Computed values

[r2SCAN+rVV10] lanthanum-doped wurtzite AlN (33.3% of cation sites), (0001)-oriented film at +3% biaxial strain, single Al32La16N48 special quasirandom structure (remark: not checked against measurements): longitudinal sound velocity v_33^D = 7.03 km/s
[r²SCAN] scandium-doped wurtzite GaN (41.7% of cation sites), (0001)-oriented film at +1% biaxial strain, single Ga28Sc20N48 special quasirandom structure (remark: not checked against measurements): longitudinal sound velocity v_33^D = 6.74 km/s
[r2SCAN+rVV10] wurtzite AlN alloyed with Be and Ti at 12.5% and 12.5% of the cation sites, respectively, stress-free, Al36Be6Ti6N48 SQS supercell, one configuration: longitudinal sound velocity v_33^D = 9.89 km/s
[r2SCAN+rVV10] wurtzite AlN alloyed with Mg and Si at 8.33% and 8.33% of the cation sites, respectively, (0001)-oriented film at -3% biaxial strain, single Al40Mg4Si4N48 special quasirandom structure (remark: not checked against measurements): longitudinal sound velocity v_33^D = 11.64 km/s
[GGA-PBEsol] gadolinium-doped wurtzite AlN (33.3% of cation sites), (0001)-oriented film at -3% biaxial strain, single Al32Gd16N48 special quasirandom structure (remark: not checked against measurements): longitudinal sound velocity v_33^D = 7.04 km/s
[GGA-PBEsol] aluminum-doped wurtzite Ga0.75Sc0.25N (50% of cation sites), stress-free, Al24Sc12Ga12N48 SQS supercell, one configuration (remark: not checked against measurements): longitudinal sound velocity v_33^D = 8.24 km/s
[r2SCAN+rVV10] lanthanum-doped wurtzite Zn0.67Mg0.33O (8.33% of the cation sites) with 4.17% compensating cation vacancies, stress-free, Zn26Mg16La4O48 SQS supercell, one configuration (remark: not checked against measurements): longitudinal sound velocity v_33^D = 6.22 km/s
[r²SCAN] wurtzite AlN with Zn on 16.7% of the cation sites and Hf on 16.7% of the cation sites, (0001) film at -3% biaxial strain, one quasi-random Al32Zn8Hf8N48 cell (remark: not checked against measurements): longitudinal sound velocity v_33^D = 8.01 km/s